Simulation summary

According to GGA-PBEsol, S₂W in P6₃/mmc, no. 194 (P = 3 GPa) (remark: doubtful: it includes the strain energy of another functional's geometry) has an enthalpy relative to the R3m phase of -0.87 meV per atom.